HfZrPt$_2$Se$_8$ in #12 by PET-MAD-S 1.6+D3(BJ) (machine-learned potential) (remark: doubtful: the cell and its end members may not have kept one structure) → formation energy referenced to the P2/m phases of HfPtSe$_4$ and ZrPtSe$_4$ -0.715 meV per atom